Relaxed structures from a DFT study of P on Si's site at the Si core of the basal 90° Shockley partial in SiC (P63mc)

They can include metastable forms and reference structures, such as a clean host or a free molecule. Learned potentials proposed many of the starting structures, and made any amorphous part.

The defect in the dipole's cell (C448PSi447, charge -1), relaxed in r2SCAN:
896
Lattice="19.5304 -20.1947 -1.4829 17.7455 20.1947 1.5496 0 0 12.3107" pbc="T T T"
C 7.013 -2.981 -0.084
Si 5.336 -2.254 -0.1
C 19.108 -17.969 -0.016
Si 20.903 -17.345 -0.023
C 15.69 -15.426 0.007
C 20.987 -15.45 -0.003
Si 17.462 -14.804 0.006
Si 22.778 -14.825 0
C 17.5 -12.908 0.021
C 22.816 -12.919 0.023
Si 15.735 -12.28 0.024
Si 21.042 -12.285 0.023
Si 26.39 -12.309 0.044
C 10.428 -10.422 0.028
C 15.736 -10.398 0.037
C 21.053 -10.389 0.038
C 26.4 -10.391 0.048
Si 13.962 -9.783 0.038
Si 19.272 -9.759 0.041
Si 24.62 -9.742 0.045
C 8.648 -7.956 0.006
Si 10.42 -7.361 0.039
C 31.815 -5.313 0.039
Si 6.936 -4.855 -0.032
Si 28.179 -4.558 0.045
C 33.739 -2.809 0.015
C 28.165 -2.583 0.031
Si 31.965 -2.144 0.015
C 13.94 -7.903 0.052
C 19.249 -7.863 0.056
C 24.616 -7.826 0.055
C 29.973 -7.819 0.053
Si 15.695 -7.26 0.059
Si 21.021 -7.228 0.057
Si 26.4 -7.168 0.056
C 10.412 -5.511 0.061
C 15.642 -5.376 0.079
C 20.965 -5.338 0.071
C 26.383 -5.249 0.063
Si 12.138 -4.821 0.082
Si 17.39 -4.727 0.079
Si 22.735 -4.688 0.071
C 12.082 -2.935 0.127
C 17.272 -2.835 0.096
C 22.609 -2.798 0.083
Si 15.478 -2.219 0.113
Si 20.784 -2.184 0.086
Si 26.209 -2.064 0.09
C 15.248 -0.333 0.138
C 20.547 -0.302 0.092
Si 18.753 0.323 0.1
Si 23.977 0.371 0.116
Si 10.32 -2.409 0.154
C 25.741 -0.202 0.193
Si 13.424 0.279 0.19
C 9.896 -0.575 0.451
C 8.31 -0.559 1.101
Si 7.891 -2.393 1.442
C 2.937 -0.318 1.423
Si 4.762 0.293 1.371
C 4.941 2.185 1.434
Si 6.779 2.77 1.44
Si 18.247 -17.334 1.527
C 23.66 -15.469 1.535
C 18.332 -15.44 1.541
Si 14.832 -14.781 1.549
Si 20.112 -14.811 1.54
Si 7.767 -7.355 1.538
C 7.78 -5.498 1.521
C 4.441 -2.877 1.451
Si 2.717 -2.214 1.458
Si 34.673 -2.183 1.549
C 34.889 -0.291 1.528
C 29.589 -0.172 1.499
Si 36.687 0.333 1.524
Si 31.385 0.383 1.528
C 31.585 2.273 1.545
Si 33.356 2.877 1.545
C 6.822 4.679 1.494
Si 10.43 10.446 1.543
C 15.802 12.31 1.534
C 21.101 12.281 1.535
Si 17.586 12.932 1.531
Si 22.873 12.884 1.535
Si 12.243 12.981 1.533
C 17.648 14.824 1.513
C 22.91 14.761 1.513
Si 14.1 15.49 1.515
Si 19.437 15.451 1.506
C 19.56 17.349 1.477
Si 17.815 17.996 1.485
C 14.858 -12.896 1.561
C 20.153 -12.911 1.559
C 25.49 -12.941 1.576
Si 13.09 -12.279 1.563
Si 18.383 -12.283 1.562
Si 23.714 -12.291 1.567
C 13.087 -10.41 1.573
C 18.389 -10.393 1.577
C 23.726 -10.385 1.58
Si 11.312 -9.813 1.57
Si 16.613 -9.766 1.579
Si 21.942 -9.751 1.581
Si 27.292 -9.739 1.59
C 11.301 -7.949 1.578
C 16.587 -7.876 1.595
C 21.927 -7.848 1.594
C 27.297 -7.812 1.593
Si 13.053 -7.301 1.593
Si 18.351 -7.242 1.598
Si 23.706 -7.204 1.596
Si 29.08 -7.159 1.59
C 13.018 -5.426 1.617
C 18.292 -5.355 1.614
C 23.662 -5.307 1.607
C 29.093 -5.226 1.584
Si 9.543 -4.92 1.601
Si 14.751 -4.753 1.623
Si 20.051 -4.712 1.614
Si 25.444 -4.639 1.606
Si 30.925 -4.649 1.576
C 19.927 -2.82 1.627
C 30.999 -2.753 1.561
C 25.339 -2.745 1.619
Si 18.12 -2.2 1.635
Si 23.47 -2.149 1.624
Si 29.202 -2.024 1.558
C 17.906 -0.315 1.646
C 23.154 -0.28 1.643
Si 21.381 0.336 1.635
C 10.508 2.086 1.646
C 15.931 2.203 1.638
C 21.234 2.231 1.617
C 26.419 2.33 1.608
Si 12.301 2.771 1.642
Si 17.695 2.837 1.623
Si 22.975 2.877 1.612
Si 28.171 2.987 1.562
C 12.235 4.674 1.6
C 17.611 4.727 1.599
C 22.915 4.761 1.593
C 28.172 4.845 1.565
Si 8.627 5.291 1.56
Si 14.019 5.334 1.597
Si 19.377 5.364 1.593
Si 24.663 5.419 1.588
Si 29.944 5.435 1.563
C 8.637 7.223 1.553
C 13.991 7.241 1.575
C 19.338 7.258 1.575
C 24.642 7.293 1.575
C 29.952 7.31 1.572
Si 12.204 7.869 1.567
Si 17.558 7.88 1.573
Si 22.87 7.888 1.573
Si 28.178 7.911 1.573
C 12.206 9.781 1.551
C 17.551 9.771 1.555
C 22.857 9.762 1.56
Si 15.777 10.409 1.551
Si 21.09 10.394 1.554
Si 26.398 10.373 1.566
C 9.558 -3.089 1.665
C 14.649 -2.86 1.651
Si 12.866 -2.261 1.675
Si 16.098 0.309 1.667
P 26.607 0.5 1.678
C 12.574 -0.377 1.757
Si 10.704 0.186 1.889
Si 7.493 0.207 2.749
C 5.623 -0.36 2.88
Si 6.936 -4.855 3.046
C 7.013 -2.981 2.994
Si 5.335 -2.254 2.977
Si 2.077 0.321 2.971
C 7.686 2.106 2.969
C 2.246 2.214 2.993
Si 4.058 2.828 2.982
Si 5.932 5.336 3.035
C 20.292 14.806 3.049
Si 22.072 15.42 3.043
Si 16.781 15.466 3.049
C 16.901 17.363 3.028
C 19.111 -17.969 3.062
Si 20.905 -17.344 3.054
C 15.695 -15.423 3.084
C 20.988 -15.449 3.075
Si 17.465 -14.801 3.083
Si 22.778 -14.824 3.078
C 17.502 -12.907 3.098
C 22.817 -12.918 3.101
Si 15.737 -12.278 3.101
Si 21.043 -12.284 3.101
Si 26.39 -12.308 3.122
C 10.428 -10.421 3.106
C 15.736 -10.397 3.115
C 21.053 -10.389 3.116
C 26.4 -10.391 3.126
Si 13.962 -9.783 3.115
Si 19.272 -9.759 3.119
Si 24.62 -9.741 3.122
C 8.648 -7.956 3.083
C 13.94 -7.902 3.13
C 19.249 -7.863 3.134
C 24.616 -7.825 3.132
C 29.974 -7.819 3.13
Si 10.42 -7.361 3.116
Si 15.695 -7.26 3.137
Si 21.021 -7.228 3.135
Si 26.401 -7.167 3.134
C 10.412 -5.511 3.139
C 20.965 -5.338 3.149
C 31.816 -5.315 3.115
C 26.385 -5.248 3.139
Si 22.735 -4.688 3.15
Si 28.182 -4.557 3.123
C 33.744 -2.811 3.092
C 28.172 -2.584 3.111
Si 26.216 -2.059 3.147
Si 31.973 -2.143 3.092
C 32.256 -0.262 3.056
Si 34.043 0.347 3.066
Si 28.796 0.527 3.094
C 34.212 2.239 3.079
C 23.851 2.259 3.149
C 29.008 2.392 3.095
Si 9.544 2.694 3.138
Si 30.764 2.932 3.089
C 9.528 4.629 3.116
C 14.933 4.711 3.141
C 20.271 4.738 3.135
C 25.547 4.813 3.121
C 30.814 4.812 3.1
Si 11.32 5.3 3.13
Si 16.708 5.354 3.134
Si 22.029 5.379 3.131
Si 27.302 5.452 3.109
C 11.31 7.223 3.108
C 16.67 7.253 3.114
C 21.994 7.265 3.115
C 27.294 7.317 3.11
Si 9.531 7.871 3.093
Si 14.884 7.875 3.111
Si 20.22 7.881 3.112
Si 25.521 7.903 3.112
C 9.537 9.794 3.082
C 14.882 9.774 3.093
C 20.208 9.766 3.095
C 25.511 9.767 3.105
Si 13.105 10.421 3.087
Si 18.439 10.403 3.091
Si 23.739 10.381 3.097
C 13.128 12.331 3.074
C 18.459 12.299 3.073
C 23.74 12.255 3.079
Si 14.921 12.947 3.07
Si 20.236 12.917 3.07
C 14.979 14.842 3.055
C 15.642 -5.376 3.157
Si 12.138 -4.821 3.16
Si 17.39 -4.727 3.157
C 12.082 -2.935 3.205
C 17.272 -2.835 3.175
C 22.611 -2.797 3.163
Si 10.32 -2.409 3.232
Si 15.478 -2.219 3.191
Si 20.785 -2.184 3.167
C 15.248 -0.333 3.217
C 20.551 -0.303 3.179
C 25.774 -0.198 3.16
Si 18.755 0.322 3.183
Si 24.001 0.369 3.17
C 13.241 2.172 3.193
C 18.596 2.216 3.165
Si 15.015 2.819 3.174
Si 20.35 2.851 3.156
Si 25.565 2.945 3.154
Si 13.424 0.279 3.268
C 9.896 -0.575 3.528
C 8.309 -0.559 4.178
Si 4.761 0.293 4.448
C 4.441 -2.877 4.529
Si 7.891 -2.393 4.519
Si 2.717 -2.214 4.536
C 2.936 -0.318 4.5
C 4.941 2.185 4.512
Si 6.779 2.77 4.517
C 18.015 19.892 4.542
Si 18.251 -17.332 4.605
C 23.66 -15.469 4.613
C 18.334 -15.439 4.619
Si 14.837 -14.777 4.626
Si 20.113 -14.811 4.618
C 14.86 -12.892 4.639
C 20.154 -12.911 4.637
Si 13.092 -12.276 4.641
Si 18.384 -12.282 4.64
Si 23.714 -12.29 4.645
Si 11.313 -9.812 4.648
Si 7.767 -7.355 4.616
C 7.78 -5.497 4.599
C 31.014 -2.76 4.638
Si 34.677 -2.184 4.626
Si 29.226 -2.026 4.636
C 34.897 -0.291 4.605
C 29.706 -0.193 4.58
Si 36.692 0.333 4.601
Si 31.449 0.382 4.604
C 31.601 2.277 4.622
Si 33.366 2.881 4.622
Si 28.171 3.016 4.639
C 6.822 4.679 4.572
C 28.182 4.87 4.643
Si 8.627 5.291 4.637
Si 29.95 5.446 4.641
C 8.637 7.224 4.631
Si 12.204 7.869 4.645
C 12.206 9.781 4.628
C 17.551 9.771 4.633
C 22.857 9.762 4.637
Si 10.43 10.446 4.621
Si 15.777 10.409 4.629
Si 21.09 10.394 4.631
Si 26.397 10.374 4.644
C 15.802 12.31 4.612
C 21.101 12.281 4.612
Si 17.586 12.932 4.608
Si 22.873 12.884 4.613
Si 12.243 12.981 4.61
C 17.648 14.824 4.59
C 22.91 14.761 4.591
Si 14.102 15.488 4.592
Si 19.437 15.451 4.583
C 19.56 17.349 4.554
Si 17.815 17.996 4.561
C 25.49 -12.941 4.654
C 13.088 -10.408 4.651
C 18.389 -10.393 4.655
C 23.726 -10.385 4.658
Si 16.613 -9.766 4.657
Si 21.943 -9.751 4.658
Si 27.292 -9.738 4.668
C 11.301 -7.948 4.656
C 16.587 -7.875 4.673
C 21.928 -7.847 4.671
C 27.297 -7.811 4.671
Si 13.053 -7.301 4.671
Si 18.351 -7.242 4.676
Si 23.708 -7.201 4.673
Si 29.081 -7.159 4.668
C 13.018 -5.426 4.695
C 18.292 -5.355 4.692
C 23.666 -5.304 4.684
C 29.096 -5.228 4.661
Si 9.542 -4.92 4.679
Si 14.75 -4.753 4.701
Si 20.052 -4.712 4.692
Si 30.931 -4.653 4.654
Si 25.447 -4.63 4.68
C 9.558 -3.089 4.742
C 14.648 -2.86 4.729
C 19.928 -2.82 4.706
C 25.349 -2.73 4.69
Si 18.121 -2.201 4.714
Si 23.484 -2.148 4.7
C 17.908 -0.316 4.726
C 23.2 -0.277 4.717
Si 16.099 0.309 4.746
Si 21.408 0.337 4.712
Si 26.705 0.519 4.724
C 10.508 2.086 4.724
C 15.932 2.203 4.716
C 21.241 2.229 4.695
C 26.437 2.382 4.679
Si 12.301 2.771 4.72
Si 17.696 2.837 4.701
Si 22.984 2.871 4.691
C 12.235 4.674 4.677
C 17.611 4.727 4.677
C 22.919 4.757 4.67
Si 14.019 5.334 4.674
Si 19.378 5.364 4.671
Si 24.668 5.416 4.664
C 13.991 7.242 4.652
C 19.338 7.258 4.653
C 24.644 7.291 4.652
C 29.955 7.318 4.65
Si 17.558 7.88 4.65
Si 22.871 7.888 4.651
Si 28.18 7.913 4.65
Si 12.866 -2.261 4.753
C 12.573 -0.377 4.835
Si 10.703 0.186 4.967
Si 7.493 0.207 5.827
C 5.622 -0.36 5.958
Si 2.078 0.321 6.05
C 7.686 2.106 6.046
C 19.111 -17.969 6.142
Si 20.905 -17.344 6.133
Si 6.936 -4.855 6.123
C 7.013 -2.981 6.072
Si 5.335 -2.254 6.055
C 32.287 -0.264 6.141
Si 34.06 0.347 6.149
Si 28.846 0.539 6.077
C 2.246 2.214 6.071
Si 4.058 2.828 6.06
Si 5.932 5.336 6.113
Si 14.921 12.947 6.148
Si 20.236 12.917 6.147
C 14.98 14.84 6.133
C 20.292 14.806 6.126
Si 22.072 15.42 6.121
Si 16.782 15.466 6.127
C 16.904 17.362 6.106
C 15.696 -15.423 6.162
C 20.988 -15.449 6.153
Si 17.466 -14.801 6.161
Si 22.778 -14.824 6.156
C 17.502 -12.907 6.176
C 22.817 -12.918 6.179
Si 15.737 -12.277 6.18
Si 21.043 -12.284 6.179
Si 26.39 -12.308 6.2
C 10.428 -10.42 6.184
C 15.736 -10.397 6.193
C 21.053 -10.388 6.194
C 26.4 -10.391 6.204
Si 13.962 -9.782 6.194
Si 19.272 -9.759 6.197
Si 24.62 -9.741 6.2
C 8.648 -7.956 6.161
C 13.94 -7.902 6.208
C 19.25 -7.862 6.212
C 24.617 -7.824 6.21
C 29.974 -7.819 6.208
Si 10.42 -7.361 6.194
Si 15.695 -7.26 6.215
Si 21.022 -7.227 6.213
Si 26.401 -7.164 6.211
C 10.412 -5.511 6.217
C 15.642 -5.376 6.235
C 20.967 -5.337 6.226
C 31.818 -5.316 6.194
C 26.385 -5.244 6.216
Si 12.138 -4.821 6.238
Si 17.39 -4.728 6.235
Si 22.738 -4.686 6.227
Si 28.185 -4.556 6.199
C 22.618 -2.795 6.239
C 33.751 -2.814 6.171
C 28.18 -2.588 6.184
Si 20.791 -2.185 6.243
Si 26.223 -2.054 6.233
Si 31.983 -2.144 6.169
C 18.599 2.215 6.242
C 34.218 2.241 6.158
C 23.865 2.255 6.227
C 29.025 2.408 6.165
Si 9.544 2.694 6.215
Si 20.354 2.849 6.232
Si 25.579 2.946 6.218
Si 30.775 2.942 6.163
C 9.528 4.629 6.194
C 14.933 4.711 6.218
C 20.273 4.737 6.212
C 25.548 4.819 6.203
C 30.821 4.82 6.176
Si 11.319 5.3 6.207
Si 16.708 5.354 6.212
Si 22.032 5.377 6.207
Si 27.302 5.459 6.185
C 11.31 7.224 6.186
C 16.67 7.253 6.192
C 21.995 7.264 6.192
C 27.294 7.323 6.188
Si 9.531 7.872 6.171
Si 14.884 7.875 6.188
Si 20.22 7.881 6.189
Si 25.52 7.904 6.19
C 9.537 9.794 6.16
C 14.882 9.774 6.17
C 20.208 9.766 6.173
C 25.51 9.768 6.183
Si 13.105 10.421 6.165
Si 18.439 10.403 6.169
Si 23.739 10.381 6.174
C 13.128 12.331 6.151
C 18.459 12.299 6.15
C 23.74 12.256 6.157
C 12.082 -2.935 6.283
C 17.272 -2.836 6.253
Si 10.319 -2.409 6.309
Si 15.478 -2.219 6.269
C 15.247 -0.334 6.295
C 20.567 -0.303 6.253
C 25.835 -0.221 6.276
Si 13.423 0.279 6.346
Si 18.764 0.322 6.258
Si 24.053 0.36 6.255
C 13.241 2.172 6.271
Si 15.015 2.819 6.251
C 9.896 -0.575 6.606
C 8.309 -0.559 7.256
Si 4.761 0.293 7.526
C 4.441 -2.877 7.607
Si 7.891 -2.393 7.597
Si 2.717 -2.214 7.614
C 2.936 -0.318 7.579
C 29.693 -0.191 7.613
C 4.941 2.185 7.59
Si 6.779 2.77 7.595
C 6.822 4.679 7.65
C 19.56 17.348 7.632
Si 17.816 17.996 7.64
C 18.016 19.892 7.621
Si 18.248 -17.333 7.684
C 23.66 -15.469 7.69
C 18.333 -15.44 7.697
Si 14.834 -14.78 7.703
Si 20.112 -14.811 7.696
C 14.859 -12.895 7.716
C 20.153 -12.911 7.714
C 25.49 -12.941 7.731
Si 13.091 -12.277 7.718
Si 18.384 -12.283 7.718
Si 23.714 -12.29 7.722
C 13.088 -10.409 7.73
C 18.389 -10.393 7.733
C 23.726 -10.385 7.735
Si 11.312 -9.812 7.726
Si 16.613 -9.766 7.735
Si 21.943 -9.751 7.736
Si 27.292 -9.738 7.746
C 11.301 -7.949 7.734
C 21.928 -7.848 7.749
C 27.297 -7.81 7.748
Si 7.767 -7.355 7.694
Si 13.053 -7.301 7.749
Si 29.081 -7.159 7.745
C 7.78 -5.498 7.677
C 29.096 -5.228 7.739
Si 30.93 -4.653 7.731
C 31.014 -2.759 7.714
Si 34.678 -2.184 7.705
Si 29.224 -2.031 7.7
C 34.901 -0.291 7.691
Si 36.694 0.333 7.683
Si 31.447 0.383 7.665
C 31.601 2.277 7.698
Si 33.367 2.882 7.699
Si 28.173 3.016 7.706
C 22.92 4.756 7.747
C 28.182 4.87 7.718
Si 8.627 5.291 7.715
Si 19.378 5.364 7.748
Si 24.668 5.419 7.74
Si 29.951 5.447 7.716
C 8.637 7.224 7.709
C 13.991 7.242 7.73
C 19.338 7.257 7.73
C 24.643 7.293 7.73
C 29.956 7.319 7.727
Si 12.204 7.869 7.723
Si 17.559 7.88 7.728
Si 22.871 7.888 7.728
Si 28.18 7.914 7.728
C 12.207 9.781 7.706
C 17.551 9.771 7.711
C 22.857 9.762 7.715
Si 10.43 10.446 7.698
Si 15.777 10.409 7.706
Si 21.09 10.394 7.709
Si 26.397 10.374 7.722
C 15.802 12.31 7.69
C 21.101 12.281 7.69
Si 17.586 12.932 7.686
Si 22.872 12.884 7.691
Si 12.244 12.98 7.688
C 17.648 14.824 7.668
C 22.91 14.761 7.668
Si 14.104 15.487 7.67
Si 19.437 15.451 7.661
C 16.587 -7.876 7.751
Si 18.351 -7.242 7.753
Si 23.708 -7.202 7.751
C 13.017 -5.426 7.772
C 18.293 -5.355 7.77
C 23.665 -5.305 7.762
Si 9.542 -4.92 7.757
Si 14.75 -4.754 7.778
Si 20.052 -4.712 7.768
Si 25.448 -4.632 7.761
C 9.558 -3.089 7.82
C 14.648 -2.86 7.806
C 19.929 -2.821 7.781
C 25.352 -2.738 7.776
Si 12.865 -2.261 7.831
Si 18.122 -2.201 7.79
Si 23.491 -2.148 7.778
C 17.91 -0.316 7.799
C 23.214 -0.275 7.798
Si 16.1 0.309 7.822
Si 21.418 0.338 7.789
C 10.508 2.086 7.801
C 15.933 2.203 7.793
C 21.245 2.229 7.772
C 26.437 2.381 7.76
Si 12.301 2.771 7.797
Si 17.697 2.837 7.778
Si 22.989 2.869 7.764
C 12.235 4.675 7.755
C 17.612 4.727 7.754
Si 14.019 5.334 7.752
C 12.573 -0.377 7.912
Si 26.672 0.524 7.874
Si 10.703 0.186 8.044
Si 7.493 0.207 8.904
C 5.623 -0.36 9.036
C 7.013 -2.981 9.149
Si 5.335 -2.254 9.133
Si 2.078 0.321 9.129
Si 28.838 0.539 9.087
C 7.686 2.106 9.124
C 2.246 2.214 9.149
Si 4.058 2.828 9.138
C 19.108 -17.969 9.22
Si 20.903 -17.345 9.211
C 15.691 -15.425 9.24
C 20.987 -15.45 9.231
Si 17.463 -14.803 9.239
Si 22.778 -14.825 9.233
C 8.648 -7.956 9.239
Si 6.936 -4.855 9.201
C 33.745 -2.812 9.249
Si 31.975 -2.144 9.247
C 32.262 -0.261 9.218
Si 34.047 0.348 9.228
C 34.214 2.24 9.237
C 29.011 2.397 9.236
Si 30.769 2.937 9.238
Si 5.932 5.336 9.191
Si 9.531 7.872 9.248
C 9.537 9.794 9.237
C 14.882 9.774 9.248
Si 13.105 10.421 9.243
Si 18.439 10.403 9.246
C 13.128 12.33 9.23
C 18.459 12.299 9.228
C 23.74 12.256 9.234
Si 14.921 12.946 9.226
Si 20.236 12.917 9.225
C 14.98 14.84 9.212
C 20.292 14.806 9.204
Si 22.072 15.42 9.199
Si 16.782 15.466 9.205
C 16.905 17.362 9.185
C 17.5 -12.908 9.254
C 22.817 -12.919 9.256
Si 15.736 -12.279 9.258
Si 21.042 -12.284 9.257
Si 26.39 -12.308 9.277
C 10.428 -10.422 9.262
C 15.736 -10.398 9.271
C 21.053 -10.389 9.272
C 26.4 -10.391 9.281
Si 13.962 -9.783 9.272
Si 19.272 -9.759 9.274
Si 24.62 -9.741 9.278
C 13.94 -7.903 9.286
C 19.25 -7.863 9.289
C 24.616 -7.825 9.288
C 29.974 -7.819 9.286
Si 10.42 -7.361 9.272
Si 15.695 -7.26 9.292
Si 21.022 -7.228 9.29
Si 26.4 -7.166 9.289
C 10.412 -5.511 9.294
C 15.642 -5.376 9.312
C 20.966 -5.337 9.304
C 31.817 -5.315 9.272
C 26.384 -5.246 9.297
Si 12.138 -4.821 9.315
Si 17.39 -4.728 9.312
Si 22.737 -4.687 9.303
Si 28.183 -4.559 9.275
C 17.272 -2.835 9.329
C 22.615 -2.796 9.315
C 28.174 -2.59 9.259
Si 15.478 -2.219 9.346
Si 20.789 -2.185 9.319
Si 26.221 -2.06 9.319
C 20.561 -0.303 9.324
Si 18.761 0.322 9.333
Si 24.039 0.364 9.35
C 13.241 2.172 9.348
C 18.598 2.216 9.318
C 23.862 2.257 9.309
Si 9.544 2.695 9.293
Si 15.015 2.819 9.328
Si 20.353 2.85 9.307
Si 25.574 2.952 9.296
C 9.528 4.629 9.272
C 14.933 4.711 9.296
C 20.273 4.737 9.289
C 25.547 4.821 9.281
C 30.816 4.815 9.252
Si 11.32 5.3 9.285
Si 16.708 5.354 9.289
Si 22.031 5.377 9.283
Si 27.303 5.457 9.261
C 11.31 7.224 9.263
C 16.67 7.253 9.269
C 21.995 7.265 9.269
C 27.295 7.321 9.266
Si 14.884 7.875 9.266
Si 20.22 7.881 9.266
Si 25.52 7.903 9.268
C 20.208 9.766 9.251
C 25.511 9.767 9.261
Si 23.739 10.381 9.252
C 12.082 -2.935 9.36
Si 10.32 -2.409 9.387
C 15.247 -0.334 9.371
C 25.823 -0.219 9.408
Si 13.423 0.279 9.423
C 9.896 -0.575 9.684
C 8.31 -0.559 10.334
Si 4.762 0.293 10.604
C 4.441 -2.877 10.684
Si 7.891 -2.393 10.675
Si 2.717 -2.214 10.692
C 2.937 -0.318 10.657
C 29.625 -0.184 10.684
Si 31.408 0.383 10.742
C 4.941 2.185 10.668
Si 6.779 2.77 10.673
C 6.822 4.679 10.728
C 17.648 14.824 10.747
C 22.91 14.761 10.746
Si 14.102 15.488 10.748
Si 19.437 15.451 10.739
C 19.56 17.349 10.711
Si 17.816 17.996 10.718
C 18.016 19.892 10.702
Si 18.244 -17.334 10.761
C 23.66 -15.469 10.768
C 18.33 -15.441 10.774
Si 14.83 -14.784 10.782
Si 20.111 -14.812 10.774
C 14.856 -12.898 10.794
C 20.153 -12.912 10.792
C 25.49 -12.941 10.809
Si 13.089 -12.28 10.796
Si 18.383 -12.283 10.795
Si 23.714 -12.291 10.8
C 13.087 -10.411 10.807
C 18.389 -10.394 10.81
C 23.726 -10.385 10.813
Si 11.312 -9.813 10.803
Si 16.613 -9.766 10.812
Si 21.943 -9.751 10.814
Si 27.292 -9.739 10.823
C 11.301 -7.949 10.811
C 16.587 -7.876 10.828
C 21.928 -7.848 10.827
C 27.297 -7.812 10.826
Si 7.767 -7.355 10.771
Si 13.053 -7.301 10.826
Si 18.351 -7.242 10.831
Si 23.707 -7.203 10.828
Si 29.08 -7.159 10.824
C 7.78 -5.498 10.755
C 18.292 -5.355 10.847
C 23.664 -5.305 10.839
C 29.093 -5.227 10.817
Si 9.542 -4.92 10.834
Si 20.051 -4.712 10.846
Si 30.926 -4.651 10.809
Si 25.445 -4.634 10.841
C 31.002 -2.755 10.792
Si 34.673 -2.183 10.784
Si 29.208 -2.032 10.777
C 34.887 -0.291 10.77
Si 36.687 0.333 10.762
C 21.238 2.23 10.849
C 31.589 2.274 10.775
C 26.426 2.382 10.842
Si 22.98 2.874 10.84
Si 33.359 2.879 10.777
Si 28.167 3.005 10.787
C 12.235 4.674 10.833
C 17.611 4.727 10.831
C 22.917 4.759 10.825
C 28.179 4.86 10.795
Si 8.627 5.291 10.793
Si 14.019 5.334 10.829
Si 19.378 5.364 10.825
Si 24.666 5.417 10.819
Si 29.947 5.441 10.794
C 8.637 7.224 10.786
C 13.991 7.242 10.808
C 19.338 7.258 10.808
C 24.643 7.291 10.81
C 29.954 7.314 10.805
Si 12.204 7.869 10.8
Si 17.558 7.88 10.805
Si 22.87 7.888 10.806
Si 28.179 7.912 10.806
C 12.206 9.781 10.784
C 17.551 9.771 10.788
C 22.857 9.762 10.793
Si 10.43 10.446 10.776
Si 15.777 10.409 10.784
Si 21.09 10.394 10.787
Si 26.397 10.373 10.799
C 15.802 12.31 10.768
C 21.101 12.281 10.768
Si 17.586 12.932 10.764
Si 22.873 12.884 10.768
Si 12.243 12.98 10.767
C 13.017 -5.426 10.85
Si 14.75 -4.753 10.856
C 9.558 -3.089 10.898
C 14.648 -2.86 10.884
C 19.927 -2.82 10.857
C 25.343 -2.734 10.859
Si 12.866 -2.261 10.908
Si 18.121 -2.201 10.867
Si 23.476 -2.149 10.857
C 17.907 -0.316 10.875
C 23.182 -0.278 10.875
Si 16.099 0.309 10.898
Si 21.396 0.337 10.864
C 10.508 2.086 10.879
C 15.932 2.203 10.87
Si 12.301 2.771 10.875
Si 17.696 2.837 10.855
C 12.573 -0.377 10.99
Si 26.613 0.525 11.003
Si 10.704 0.186 11.122
Si 7.493 0.207 11.982
C 5.623 -0.36 12.113
Si 2.077 0.321 12.205
Si 28.779 0.526 12.213
C 7.686 2.106 12.202
C 2.246 2.214 12.226
Si 4.058 2.828 12.215
C 32.228 -0.259 12.297
Si 34.029 0.348 12.305
C 34.207 2.239 12.314
C 28.999 2.383 12.317
Si 30.759 2.929 12.319
C 9.528 4.629 12.349
C 30.81 4.808 12.331
Si 5.932 5.336 12.268
Si 27.302 5.449 12.34
C 11.31 7.224 12.341
C 16.67 7.253 12.347
C 21.994 7.265 12.347
C 27.294 7.315 12.344
Si 9.531 7.871 12.326
Si 14.884 7.875 12.344
Si 20.22 7.882 12.344
Si 25.521 7.902 12.346
C 9.537 9.794 12.315
C 14.882 9.774 12.326
C 20.208 9.766 12.328
C 25.511 9.766 12.339
Si 13.105 10.421 12.321
Si 18.439 10.403 12.324
Si 23.739 10.38 12.33
C 13.128 12.331 12.308
C 18.459 12.299 12.306
C 23.74 12.255 12.312
Si 14.921 12.947 12.304
Si 20.236 12.917 12.303
C 14.979 14.842 12.29
C 20.292 14.806 12.282
Si 22.072 15.42 12.277
Si 16.781 15.467 12.283
C 16.901 17.363 12.263
C 13.241 2.172 12.426
C 18.595 2.216 12.396
C 23.846 2.261 12.387
Si 9.544 2.694 12.371
Si 15.015 2.819 12.406
Si 20.349 2.851 12.386
Si 25.559 2.948 12.372
C 14.933 4.711 12.373
C 20.271 4.738 12.367
C 25.545 4.814 12.365
Si 11.32 5.3 12.362
Si 16.708 5.354 12.367
Si 22.029 5.379 12.362
C 18.015 19.892 13.777
